Simulation summary

With GGA-PBEsol, we obtain for the CsCl-type RuAl Σ3 (112)[11̄0] symmetric tilt boundary with Mn replacing Ru (number of solute atoms per unit GB area = 1.15 nm⁻²) (remark: not checked against measurements) a segregation energy from the same sort of site in bulk RuAl (negative if bound) (most stable site) of -0.30 eV.